Calculated properties

We ran MACE-MPA-0 (machine-learned potential) on intermetallic Zr4TiZn in P4/mmm (remark: doubtful: it relaxed to a cell whose proportions differ from the given one's by over 8%) and found that its lowest optical phonon at the zone centre (negative if imaginary) is 77.35 cm⁻¹. When the hafnium tin sulfide HfSnS4 in P3m1 is calculated with PET-OMat-S+D3(BJ) (machine-learned potential), the volume is 22.2 Å³ per atom. We ran DFT (LDA) on intermetallic MgYPd4 in F-43m and found that its volume is 16.9 Å³ per atom. We ran DFT-PBEsol on Zr4InAl in P-6m2 and found that its energy of formation is -0.33 eV per atom. When the cesium gold zinc telluride CsAuZnTe2 in Cmme is calculated with DFT (r2SCAN), the mean electronic relative permittivity is 5.860 and the long-wavelength refractive index (mean over directions) is 2.421. We ran hybrid DFT (HSE06) on Ag2Pb2S3 in C2/m and found that its mean distance from the Ag site to its 4 nearest neighbours is 2.650 Å. We ran PET-MAD-S 1.6 (machine-learned potential) on the rubidium sodium cadmium phosphide RbNaCd2P2 in P4mm and found that its bulk modulus is 26 GPa. When intermetallic MnRh2Ga in Fm-3m (+0.75% uniaxial strain parallel to [001]) is calculated with LDA+SOC, the calculated band gap is 0.00 eV. We ran DFT (r2SCAN) on the francium lutetium sulfide FrLuS2 in P63/mmc and found that its lowest optical phonon at the zone centre (negative if imaginary) is 34.34 cm⁻¹, its mean electronic relative permittivity is 4.865, its long-wavelength refractive index (mean over directions) is 2.206 and its birefringence (extraordinary less ordinary index) is -0.081. Measurements on unstrained MgTiO3 (geikielite, R-3) find a band gap of 3.7 eV. When MgTiO3 in Cmcm (on the lattice of MgSiO3) is calculated with DD-r2SCANH, the calculated band gap is 3.72 eV. When Sb4Se3 in R-3m is calculated with r2SCAN+D4, the density of states within about 0.4 eV of the Fermi level is 0.095 states/eV per atom. We ran hybrid DFT (HSE06) on MgCu2GeTe4 in I-42m (external pressure of 2 GPa) and found that its volume is 27.6 Å³ per atom. When Ge3N4 in P31c (+3.6% biaxial strain in the (11-20) plane) is calculated with HSEsol, the calculated smallest direct gap is 3.339 eV. When tetragonal SrCuO2 (uniaxial ε_[100] = +2.25%, ε⊥ = 0) is calculated with DFT (r2SCAN), the density of states within about 0.2 eV of the Fermi level is 0.179 states/eV per atom, the mean Fermi velocity is 6.773 10⁵ m/s, the energy relative to the unstrained cell is 5.218 meV/atom and the uniaxial stress, positive in tension is 5.431 GPa. We ran PET-OMAD-S (machine-learned potential) on the tungsten niobium germanide WNbGe2 in P-6m2 and found that its shear modulus (Hill average) is 73.14 GPa, its Young's modulus (Hill average) is 192.7 GPa, its elastic constant C11 is 206.6 GPa, its elastic constant C12 is 129.0 GPa, its elastic constant C13 is 169.5 GPa and its elastic constant C33 is 310.7 GPa. When Ti3BC3 in P4/mmm (with the lattice vectors of Sc3BC3) is calculated with DFT-PBEsol, the density of states within about 0.2 eV of the Fermi level is 0.351 states/eV per atom. When Cs5CuSbAs in R3m is calculated with DFT-PBEsol, the longitudinal speed of sound in a polycrystal is 2.164 km/s, the transverse speed of sound in a polycrystal is 1.050 km/s and the elastic Debye temperature is 103.0 K. We ran optB88-vdW+SOC on cubic MnZrF6 in Fm-3m (-1% equibiaxial strain in (001)) and found that its net moment is 0.62 μB per atom. When SrH2PbO2BrCl in Cm (+3% uniaxial strain along [100], other dimensions held) is calculated with DFT-PBEsol (remark: without LO-TO splitting), the top optical phonon is 3613 cm⁻¹. We ran DFT-PBEsol on the cesium potassium magnesium selenide CsKMgSe2 in I-4m2 and found that its calculated smallest direct gap is 1.671 eV. We ran DFT (LDA) on Ag4Zn2Si2Se3S5 in P1 (+3% uniaxial strain parallel to [100]) and found that its calculated band gap is 1.09 eV. When Ni2Si3 in P63/mmc is calculated with DFT-PBEsol, the bulk modulus is 172 GPa. We ran WC on rammelsbergite (NiAs2) in Pnnm and found that its density of states within about 0.2 eV of the Fermi level is 0.394 states/eV per atom. When Ra2TlTaO6 in Fm-3m is calculated with PET-MAD-S 1.6 (machine-learned potential), the shear modulus (Hill average) is 69.46 GPa, the Young's modulus (Hill average) is 174.5 GPa, the elastic constant C11 is 230.8 GPa, the elastic constant C12 is 63.43 GPa, the elastic constant C44 is 61.33 GPa and the Poisson's ratio (Hill average) is 0.256.